Calculated properties

HSE06+BSE predicts that In2GeCl6 (P-3m1) has a ground-state direct-exciton binding energy of 0.702 eV.